[LDA+SOC] CuNpTe2 in P21/c, No. 14: D(E) averaged from about 0.4 eV below to about 0.4 eV above E_F = 1.532 states/eV per atom, largest on-site spin moment = 3.440 μ_B, maximum magnitude of the site-projected orbital moment = 3.648 μ_B
[DFT (PBEsol)] Ca2Cu6P5 in I4/mmm, No. 139, -2.4% (001) biaxial strain: D(E) averaged from about 0.4 eV below to about 0.4 eV above E_F = 0.217 states/eV per atom, strain energy = 9.996 meV per atom, average in-plane normal stress (+ tensile, − compressive) = -4.451 GPa
[r2SCAN meta-GGA] Fe4ZnGa in C2/m, spins parallel: D(E) averaged from about 0.4 eV below to about 0.4 eV above E_F = 0.354 states/eV per atom, near-E_F spin polarization = -4.27 %, largest on-site spin moment = 2.475 μ_B
[TM] S2Sc5Se3SiY in Cm, No. 8: D(E) averaged from about 0.4 eV below to about 0.4 eV above E_F = 0.446 states/eV per atom
[r2SCAN meta-GGA] AgCd2MgTe4 in Ama2, No. 40, same cell size and shape as MgAgZn2Te4: D(E) averaged from about 0.4 eV below to about 0.4 eV above E_F = 0.402 states/eV per atom
[PBEsol+SOC] AlC3Cr2Ta2 in P63/mmc, No. 194, +1% (0001) biaxial strain: D(E) averaged from about 0.4 eV below to about 0.4 eV above E_F = 0.477 states/eV per atom, largest on-site spin moment = 1.053 μ_B, maximum magnitude of the site-projected orbital moment = 0.001 μ_B
[HSE06 hybrid DFT] Sc6Se5 in C2/m, No. 12: D(E) averaged from about 0.4 eV below to about 0.4 eV above E_F = 0.480 states/eV per atom
[MS-B86bl] Au2Ca4O in P21/m, No. 11: D(E) averaged from about 0.4 eV below to about 0.4 eV above E_F = 0.433 states/eV per atom
[DFT-LDA] MoZr5N5 in C2/m: D(E) averaged from about 0.4 eV below to about 0.4 eV above E_F = 0.512 states/eV per atom
[WC] AlLaMgY in F-43m, No. 216: D(E) averaged from about 0.4 eV below to about 0.4 eV above E_F = 0.755 states/eV per atom
[BEEF-vdW] Au2V in Cmcm, No. 63, -3% strain applied along the [100] axis: D(E) averaged from about 0.4 eV below to about 0.4 eV above E_F = 0.866 states/eV per atom, largest on-site spin moment = 1.922 μ_B
[r2SCAN meta-GGA] C20H16Br4FeS8Se8 in P-1, No. 2: D(E) averaged from about 0.4 eV below to about 0.4 eV above E_F = 0.111 states/eV per atom, near-E_F spin polarization = -38.20 %, largest on-site spin moment = 3.804 μ_B
[r2SCAN meta-GGA] Co9InSn2 in P-3m1, No. 164, same cell size and shape as Co9AuSn2: D(E) averaged from about 0.4 eV below to about 0.4 eV above E_F = 0.836 states/eV per atom, near-E_F spin polarization = -60.83 %, largest on-site spin moment = 1.961 μ_B
[optB88-vdW] AlIrO4 in I41md, No. 109, [110] axis strained by +2%, remaining dimensions unchanged: D(E) averaged from about 0.4 eV below to about 0.4 eV above E_F = 0.342 states/eV per atom
[SCAN+rVV10] Cu2GeTe4Zn in Ama2, No. 40: D(E) averaged from about 0.4 eV below to about 0.4 eV above E_F = 0.346 states/eV per atom
[rev-vdW-DF2] Nb2S8WZr in P3m1, No. 156: D(E) averaged from about 0.4 eV below to about 0.4 eV above E_F = 0.458 states/eV per atom